## tungsten molybdenum germanide (WMoGe4) (Cmmm), neutral molybdenum vacancy (VMo), 36-atom host supercell, chemical potentials taken from the elemental phases
PBEsol results
formation energy: 2.04 eV

## Y2PdAuAl4 intermetallic (Amm2), neutral yttrium-on-palladium antisite defect (YPd), 32-atom host supercell, chemical potentials taken from the elemental phases
AM05 results
remark: doubtful: it includes the strain energy of another functional's geometry
formation energy: 3.97 eV

## AgGa3Al (P63mc), neutral Ga vacancy (next to 3 Al and 9 Ga), 40-atom cell, from the pure elements
r2SCAN+D4 results
remark: doubtful
formation energy: 0.21 eV

## Sb4Sc5Se (Immm), neutral selenium-on-antimony antisite defect (SeSb) (site 1 of 2), 30-atom host supercell, chemical potentials taken from the elemental phases
PET-OMat-S (machine-learned potential) results
formation energy: -1.22 eV

## WPt4Cu3 intermetallic (C2/m), neutral copper-on-platinum antisite defect (CuPt), 32-atom host supercell, chemical potentials taken from the elemental phases
r2SCAN+SOC results
remark: doubtful: it includes the strain energy of another functional's geometry
formation energy: 0.76 eV

## Al2As3Ga2Sb (P3m1), neutral antimony-on-arsenic antisite defect (SbAs) (next to 1 Al and 3 Ga), 32-atom host supercell, chemical potentials taken from the elemental phases
HSE06 results
remark: doubtful: it includes the strain energy of another functional's geometry
formation energy: 0.61 eV

## RhPdCu6 intermetallic (P4/mmm), neutral copper vacancy (VCu) (next to 8 Cu and 4 Rh), 32-atom host supercell, chemical potentials taken from the elemental phases
PET-OMAD-S (machine-learned potential) results
formation energy: 1.60 eV

## strontium yttrium copper sulfide (SrYCuS3) (Cmcm), neutral copper vacancy (VCu), 36-atom host supercell, chemical potentials taken from the elemental phases
r2SCAN+D3(BJ)-ATM results
formation energy: 1.20 eV

## Fe5GaAl2 intermetallic (I4/mmm), neutral gallium vacancy (VGa), 32-atom host supercell, chemical potentials taken from the elemental phases
BEEF-vdW results
remark: doubtful: it includes the strain energy of another functional's geometry
formation energy: 1.94 eV

## cadmium mercury zinc sulfide (Cd2HgZn2S5) (Cm), neutral zinc vacancy (VZn) (site 1 of 2), 30-atom host supercell, chemical potentials taken from the elemental phases
HSE06 results
remark: doubtful: it includes the strain energy of another functional's geometry
formation energy: 5.34 eV

## thallium ytterbium sulfide (TlYbS2) (R-3m), neutral sulfur vacancy (VS), 28-atom host supercell, chemical potentials taken from the elemental phases
PET-OMat-S (machine-learned potential) results
remark: doubtful: it relaxed to a cell whose proportions differ from the given one's by over 8%
formation energy: 3.72 eV

## Ba2Pd4ZnIn3 intermetallic (C222), neutral palladium-on-indium antisite defect (PdIn) (4-fold site), 30-atom host supercell, chemical potentials taken from the elemental phases
r²SCAN results
formation energy: 0.54 eV

## Cs3FO4S (P-43m), neutral interstitial hydrogen (H(i)), 36-atom host supercell, chemical potentials taken from the elemental phases
MACE-MPA-0+D3(BJ) (machine-learned potential) results
formation energy: 2.17 eV

## cobalt nickel silicide (Co5Ni3Si4) (Pm), neutral nickel vacancy (VNi) (site 2 of 3), 24-atom host supercell, chemical potentials taken from the elemental phases
r²SCAN results
formation energy: 1.17 eV

## YNi4Cu8 intermetallic (C2/m), neutral interstitial hydrogen (H(i)), 26-atom host supercell, chemical potentials taken from the elemental phases
OFR2 results
remark: doubtful: it includes the strain energy of another functional's geometry
formation energy: 0.06 eV

## AlAs3In5Sb3 (Amm2), neutral indium vacancy (VIn) (5-fold site), 24-atom host supercell, chemical potentials taken from the elemental phases
PBEsol+D3(BJ) results
remark: doubtful: it includes the strain energy of another functional's geometry
formation energy: 0.94 eV

## vanadium cobalt antimonide (V4Co5Sb5) (I-4), neutral cobalt vacancy (Vac(Co)) (7-fold site), 28-atom host supercell, chemical potentials taken from the elemental phases
r2SCAN+rVV10 results
remark: doubtful: it includes the strain energy of another functional's geometry
formation energy: 1.74 eV

## Yb2Pd2In intermetallic (P4/mbm), neutral ytterbium vacancy (VYb), 40-atom host supercell, chemical potentials taken from the elemental phases
PET-OMat-S (machine-learned potential) results
remark: doubtful: it relaxed to a cell whose proportions differ from the given one's by over 8%
formation energy: 3.16 eV

## indium bismuth telluride (In5Bi2Te) (Fmm2), neutral indium vacancy (VIn) (next to 4 In and 1 Te), 32-atom host supercell, chemical potentials taken from the elemental phases
LDA results
remark: doubtful: it includes the strain energy of another functional's geometry
formation energy: 0.62 eV

## V2CrCo (P4/mmm), neutral Cr vacancy, 32-atom cell, from the pure elements
SevenNet-l3i5 (machine-learned potential) results
remark: doubtful: it relaxed to a cell whose proportions differ from the given one's by over 8%
formation energy: 2.22 eV

## CaIr2Ge2 (I4/mmm), neutral Ca vacancy, 25-atom cell, from the pure elements
r²SCAN results
formation energy: 3.38 eV

## MgZrAu6 intermetallic (C2/m), neutral gold vacancy (VAu) (next to 8 Au, 2 Mg and 2 Zr), 32-atom host supercell, chemical potentials taken from the elemental phases
HSE06 results
remark: doubtful: it includes the strain energy of another functional's geometry
formation energy: 1.27 eV

## Ba3Pd4Au4 intermetallic (I-42m), neutral interstitial nitrogen (N(i)), 33-atom host supercell, chemical potentials taken from the elemental phases
HSE06 results
remark: doubtful: it includes the strain energy of another functional's geometry
formation energy: 1.93 eV

## Cd2Hg2STe3 (Pmm2), neutral mercury-on-cadmium antisite defect (HgCd) (next to 2 S and 2 Te), 32-atom host supercell, chemical potentials taken from the elemental phases
HSE06 results
remark: doubtful: it includes the strain energy of another functional's geometry
formation energy: 0.84 eV

## LiH3Se2O6 (P1), neutral Se interstitial, 72-atom cell, from the pure elements
PBEsol results
remark: doubtful: it relaxed to a cell whose proportions differ from the given one's by over 8%
formation energy: 2.48 eV

## aluminum manganese tungsten oxide (Al2MnWO8) (Cmmm), neutral aluminum-on-tungsten antisite defect (AlW), 48-atom host supercell, chemical potentials taken from the elemental phases
rMS-RPBEl results
remark: doubtful: it includes the strain energy of another functional's geometry
formation energy: 2.21 eV

## Sr3Ga3Ge2TaO14 (P321), neutral O vacancy (next to 1 Ga and 1 Ge), 46-atom cell, from the pure elements
WC results
remark: doubtful: it includes the strain energy of another functional's geometry
formation energy: 3.68 eV

## Co3Sn7 intermetallic (Im-3m), neutral tin vacancy (VSn) (4-fold site), in the cobalt-rich limit, using a cell of 40 atoms
r²SCAN results
remark: doubtful
formation energy: 0.89 eV

## NbWMo14 intermetallic (P4/mmm), neutral niobium-on-molybdenum antisite defect (NbMo) (site 2 of 5), 32-atom host supercell, chemical potentials taken from the elemental phases
HSE06 results
remark: doubtful: it includes the strain energy of another functional's geometry
formation energy: -0.55 eV

## tantalum tungsten molybdenum nitride (TaW3MoN5) (P3m1), neutral tungsten-on-molybdenum antisite defect (WMo), 40-atom host supercell, chemical potentials taken from the elemental phases
HSE06 results
remark: doubtful: it includes the strain energy of another functional's geometry
formation energy: 0.38 eV

## V3Sn intermetallic (P4/mmm), neutral tin vacancy (Vac(Sn)), in the vanadium-rich limit, using a cell of 32 atoms
r2SCAN+SOC results
remark: doubtful: it includes the strain energy of another functional's geometry
formation energy: 3.10 eV

## hafnium zirconium carbide (Hf2Zr5C7) (R-3m), neutral hafnium vacancy (VHf), 42-atom host supercell, chemical potentials taken from the elemental phases
HSE06 results
remark: doubtful: it includes the strain energy of another functional's geometry
formation energy: 10.91 eV